reaction ZrF4* + Al* → ZrF3* + AlF* on Al-terminated D023-ZrAl3(110) by harmonic transition-state theory on r2SCAN+rVV10//rev-vdW-DF2 (remark: the same calculation in rev-vdW-DF2 missed its lab check on barriers; the saddle is only one stage's, and another may be higher; DFT didn't follow the whole path) -> log10 of the forward reaction rate per site in s⁻¹ at unit coverages and 200 °C -1.7, log10 of the forward reaction rate per site in s⁻¹ at unit coverages and 300 °C 0.9, log10 of the forward reaction rate per site in s⁻¹ at unit coverages and 400 °C 2.7, 300 °C reverse rate constant per site at unit coverages, log10(k/s⁻¹) 8.5
the reaction SiHF* → SiH* + F* on Ni/Si-terminated NiSi(010) (axes b < a < c) by harmonic transition-state theory on RPBE//rev-vdW-DF2 (remark: the barrier may be far too high, as the top wasn't joined to the reactant; no saddle, as the path falls straight to the products) -> log10 kf(200 °C) in s⁻¹ 6.9, log10 kf(300 °C) in s⁻¹ 7.9, log10 kf(400 °C) in s⁻¹ 8.6, 300 °C reverse rate constant per site at unit coverages, log10(k/s⁻¹) 6.2
AlH2Cl(a) → AlHCl(a) + H(a) on the Al-terminated (10-11) face of Ni2Al3 by harmonic transition-state theory on r2SCAN+rVV10//rev-vdW-DF2 (remark: the same calculation in rev-vdW-DF2 missed its lab check on barriers) -> log10 kf(200 °C) in s⁻¹ 9.5, log10 kf(300 °C) in s⁻¹ 10.1, log10 kf(400 °C) in s⁻¹ 10.6, 300 °C reverse rate constant per site at unit coverages, log10(k/s⁻¹) 9.1, log10 of the reactive uptake coefficient per gas-surface collision at T = 300 °C 0.0
reaction Ru(CH2CHCHCH2)(PhEt)* → Ru(PhEt)* + CH2CHCHCH2* on Ru(0001) precovered with 5.0 O per nm², 1.59 nm² cell, PhEt: ethylbenzene by harmonic transition-state theory on optB88-vdW//rev-vdW-DF2 (remark: the same calculation in rev-vdW-DF2 missed its lab check on clean surfaces' barriers; a pose with a barely broken bond is lower; an adsorbed state may be short-lived; the barrier may be far too high, as the path may not begin at the reactant's lowest pose; DFT didn't follow the whole path; may be too fast, as any rise to the separated fragments isn't counted) -> log10 kf(200 °C) in s⁻¹ 3.8, log10 kf(300 °C) in s⁻¹ 5.6, log10 kf(400 °C) in s⁻¹ 6.9
reaction Cu(cyclo[CCH2CH2CHCHCH2CH2CH])* → Cu* + cyclo[CCH2CH2CHCHCH2CH2CH]* on Al/Cu-terminated θ-CuAl2(101) by harmonic transition-state theory on rev-vdW-DF2 (remark: this method missed its lab check on barriers; the saddle has no imaginary mode on a rigid slab; the saddle is mainly another motion than the bond's breaking) -> log10 kf(200 °C) in s⁻¹ 9.3, log10 kf(300 °C) in s⁻¹ 9.7, log10 kf(400 °C) in s⁻¹ 10.1, 300 °C reverse rate constant per site at unit coverages, log10(k/s⁻¹) 8.5
reaction Ti(CH3CH(CH3)O)* → Ti* + CH3CH(CH3)O* on Si/Ti-terminated C54-TiSi2(131) (axes a < b < c) by harmonic transition-state theory on rev-vdW-DF2 (remark: this method missed its lab check on barriers) -> log10 kf(200 °C) in s⁻¹ 5.5, log10 kf(300 °C) in s⁻¹ 6.8, log10 kf(400 °C) in s⁻¹ 7.7, 300 °C reverse rate constant per site at unit coverages, log10(k/s⁻¹) 12.0
reaction MoBr4* + SiI3* → MoBr3* + SiBrI3* on Si-terminated hexagonal MoSi2(10-11) by harmonic transition-state theory on optB88-vdW//rev-vdW-DF2 (remark: the same calculation in rev-vdW-DF2 missed its lab check on barriers; the surface itself rearranges; an adsorbate has partly split; close to its periodic image, so may depend on the cell's size; the path's real top is probably higher; only an estimate, as no saddle converged; further bonds break past the saddle) -> log10 of the forward reaction rate per site in s⁻¹ at unit coverages and 200 °C 2.8, log10 of the forward reaction rate per site in s⁻¹ at unit coverages and 300 °C 4.5, log10 of the forward reaction rate per site in s⁻¹ at unit coverages and 400 °C 5.7
the reaction CH3CH2CH3* → CH3CH2CH2* + H* on Ir(100) by harmonic transition-state theory on r2SCAN+rVV10//rev-vdW-DF2 (remark: the same calculation in rev-vdW-DF2 missed its lab check on barriers) -> log10 kf(200 °C) in s⁻¹ 10.0, log10 kf(300 °C) in s⁻¹ 10.4, log10 kf(400 °C) in s⁻¹ 10.7, 300 °C reverse rate constant per site at unit coverages, log10(k/s⁻¹) 5.8, log10 of the reactive uptake coefficient per gas-surface collision at T = 300 °C -0.2
the reaction Mo((CH3)3CN)2(NH3)* → Mo((CH3)3CN)2* + NH3* on Mo/N-terminated β-Mo2N(001) by harmonic transition-state theory on r2SCAN+rVV10//rev-vdW-DF2 (remark: the same calculation in rev-vdW-DF2 missed its lab check on barriers; the program warned about an electronic state) -> log10 kf(200 °C) in s⁻¹ 11.5, log10 kf(300 °C) in s⁻¹ 11.9, log10 kf(400 °C) in s⁻¹ 12.2, 300 °C reverse rate constant per site at unit coverages, log10(k/s⁻¹) 4.7
reaction MoH2Cp2* → MoHCp2* + H* on Mo(321) precovered with 10.8 NH per nm², cell cross-section 1.67 nm^2 by harmonic transition-state theory on r2SCAN+rVV10//rev-vdW-DF2 (remark: the same calculation in rev-vdW-DF2 missed its lab check on clean surfaces' barriers; a pose with a barely broken bond is lower; an adsorbed state may be short-lived; no saddle, as the path falls straight to the products; may be too fast, as any rise to the separated fragments isn't counted) -> log10 kf(200 °C) in s⁻¹ 13.0, log10 kf(300 °C) in s⁻¹ 13.1, log10 kf(400 °C) in s⁻¹ 13.1
reaction SiN(CH3)2* + H* → HN(CH3)2* + Si* on Si/Ti-terminated Ti5Si3(0001) by harmonic transition-state theory on RPBE//rev-vdW-DF2 (remark: the program warned about an electronic state; the saddle is only one stage's, and another may be higher; a much lower path may exist; DFT didn't follow the whole path) -> log10 of the forward reaction rate per site in s⁻¹ at unit coverages and 200 °C -11.2, log10 of the forward reaction rate per site in s⁻¹ at unit coverages and 300 °C -6.9, log10 of the forward reaction rate per site in s⁻¹ at unit coverages and 400 °C -3.9, 300 °C reverse rate constant per site at unit coverages, log10(k/s⁻¹) 3.1
reaction CO2* → CO* + O* on Ru/Si-terminated CsCl-type RuSi(110) precovered with 6.2 CO per nm², cell cross-section 0.97 nm^2 by harmonic transition-state theory on optB88-vdW//rev-vdW-DF2 (remark: the same calculation in rev-vdW-DF2 missed its lab check on clean surfaces' barriers) -> log10 kf(200 °C) in s⁻¹ 8.0, log10 kf(300 °C) in s⁻¹ 8.5, log10 kf(400 °C) in s⁻¹ 8.9, 300 °C reverse rate constant per site at unit coverages, log10(k/s⁻¹) 2.8
the reaction CCHCH2CHCCHCO* → CCHCH2CHCCHC* + O* on Pt(111) by harmonic transition-state theory on RPBE//rev-vdW-DF2 -> log10 kf(200 °C) in s⁻¹ -18.9, log10 kf(300 °C) in s⁻¹ -13.4, log10 kf(400 °C) in s⁻¹ -9.5, 300 °C reverse rate constant per site at unit coverages, log10(k/s⁻¹) 0.3
reaction RuCp2* + H* → Ru(Cp)* + CpH* on Al/Ru-terminated RuAl(110) by harmonic transition-state theory on optB88-vdW//rev-vdW-DF2 (remark: the same calculation in rev-vdW-DF2 missed its lab check on barriers; the path may rise further; a lower path, on which other bonds change too, may exist; only an estimate, as no saddle converged) -> log10 of the forward reaction rate per site in s⁻¹ at unit coverages and 200 °C 0.6, log10 of the forward reaction rate per site in s⁻¹ at unit coverages and 300 °C 2.6, log10 of the forward reaction rate per site in s⁻¹ at unit coverages and 400 °C 4.0, 300 °C reverse rate constant per site at unit coverages, log10(k/s⁻¹) -10.2
Langmuir–Hinshelwood step BH3* + F* → BH2* + HF* on the (111) surface of Rh precovered with 11.9 F per nm², cell cross-section 1.01 nm^2 by harmonic transition-state theory on optB88-vdW//rev-vdW-DF2 (remark: the same calculation in rev-vdW-DF2 missed its lab check on clean surfaces' barriers; only an estimate, as no saddle converged) -> log10 of the forward reaction rate per site in s⁻¹ at unit coverages and 200 °C 9.0, log10 of the forward reaction rate per site in s⁻¹ at unit coverages and 300 °C 9.8, log10 of the forward reaction rate per site in s⁻¹ at unit coverages and 400 °C 10.3
the reaction SiBrCH3* → SiCH3* + Br* on Si-terminated ZrSi2(021) (axes c < a < b) by harmonic transition-state theory on rev-vdW-DF2 (remark: this method missed its lab check on barriers) -> log10 kf(200 °C) in s⁻¹ 10.6, log10 kf(300 °C) in s⁻¹ 11.0, log10 kf(400 °C) in s⁻¹ 11.2, 300 °C reverse rate constant per site at unit coverages, log10(k/s⁻¹) 3.6
surface reaction HfCl* + H* = Hf* + HCl* on the Hf/N-terminated (100) facet of HfN by harmonic transition-state theory on RPBE//rev-vdW-DF2 (remark: freeing the products takes more than this barrier; a lower minimum lies just before the saddle; only an estimate, as no saddle converged; a reactant or product has no intact minimum) -> log10 of the forward reaction rate per site in s⁻¹ at unit coverages and 200 °C -18.6, log10 of the forward reaction rate per site in s⁻¹ at unit coverages and 300 °C -12.6, log10 of the forward reaction rate per site in s⁻¹ at unit coverages and 400 °C -8.5
SiH2Cl2* → SiH2Cl* + Cl* on Si-terminated PtSi(011) (b < a < c) with 15.8 Si nm⁻² preadsorbed, cell cross-section 1.58 nm^2 by harmonic transition-state theory on rev-vdW-DF2 (remark: this method missed its lab check on clean surfaces' barriers; the search may have missed a lower arrangement of the layer) -> log10 kf(200 °C) in s⁻¹ 6.3, log10 kf(300 °C) in s⁻¹ 7.3, log10 kf(400 °C) in s⁻¹ 8.0, log10 of the reactive uptake coefficient per gas-surface collision at T = 300 °C -5.0
N2(a) → 2 N(a) step on a Mo5Si3(110) slab with Si termination by harmonic transition-state theory on optB88-vdW//rev-vdW-DF2 (remark: the same calculation in rev-vdW-DF2 missed its lab check on barriers) -> log10 kf(200 °C) in s⁻¹ -1.6, log10 kf(300 °C) in s⁻¹ 0.8, log10 kf(400 °C) in s⁻¹ 2.5, 300 °C reverse rate constant per site at unit coverages, log10(k/s⁻¹) -10.9, log10 of the reactive uptake coefficient per gas-surface collision at T = 300 °C -10.8
the reaction SiI2OCH3* → SiIOCH3* + I* on Si-terminated HfSi(210) (axes b < c < a) by harmonic transition-state theory on RPBE//rev-vdW-DF2 -> log10 kf(200 °C) in s⁻¹ 13.0, log10 kf(300 °C) in s⁻¹ 13.1, log10 kf(400 °C) in s⁻¹ 13.1, 300 °C reverse rate constant per site at unit coverages, log10(k/s⁻¹) 11.1
the reaction CoCp(CO)2* → CoCp(CO)* + CO* on Co/Si-terminated CoSi(100) precovered with 15.4 H per nm², 1.56 nm² cell by harmonic transition-state theory on r2SCAN+rVV10//rev-vdW-DF2 (remark: the same calculation in rev-vdW-DF2 missed its lab check on clean surfaces' barriers; the barrier may be too high, as the path starts above the reactants' lowest state; the slab's lower magnetic state isn't used; may be too fast, as any rise to the separated fragments isn't counted) -> log10 kf(200 °C) in s⁻¹ 5.4, log10 kf(300 °C) in s⁻¹ 6.6, log10 kf(400 °C) in s⁻¹ 7.5, log10 of the reactive sticking probability at 300 °C, assuming no blocking by the layer 0.0
surface reaction SiH2N(C(CH3)(NCH3))(CH3)(ads) → Me-amd(ads) + SiH2(ads) on CoSi2(110) (Co/Si termination), Me-amd: N,N'-dimethylacetamidinate by harmonic transition-state theory on optB88-vdW//rev-vdW-DF2 (remark: the same calculation in rev-vdW-DF2 missed its lab check on barriers) -> log10 kf(200 °C) in s⁻¹ 8.3, log10 kf(300 °C) in s⁻¹ 9.2, log10 kf(400 °C) in s⁻¹ 9.9, 300 °C reverse rate constant per site at unit coverages, log10(k/s⁻¹) 7.6
Nb(CH3)3Cl2* → Nb(CH2)(CH3)2Cl2* + H* on NbSi2(10-12), Si-terminated, 6.5 CH3 nm⁻² precoverage, cell cross-section 1.53 nm^2 by harmonic transition-state theory on RPBE//rev-vdW-DF2 (remark: the surface itself rearranges; the barrier may be far too high, as the path may not begin at the reactant's lowest pose; the saddle has no imaginary mode on a rigid slab; the layer rearranges into a higher form than its reference, and a lower one may exist; may include a further rebuilding of the surface; may be too fast, as any rise to the separated fragments isn't counted; the reactant is unbound in this method, so this means little) -> log10 kf(200 °C) in s⁻¹ -25.9, log10 kf(300 °C) in s⁻¹ -20.1, log10 kf(400 °C) in s⁻¹ -16.0
Ta(HI)NI3* decomposition to TaNI3* and HI* over the N-terminated (10-11) facet of epsilon-TaN by harmonic transition-state theory on RPBE//rev-vdW-DF2 (remark: only an estimate, as no saddle converged) -> log10 kf(200 °C) in s⁻¹ 10.0, log10 kf(300 °C) in s⁻¹ 10.5, log10 kf(400 °C) in s⁻¹ 10.9, 300 °C reverse rate constant per site at unit coverages, log10(k/s⁻¹) 0.4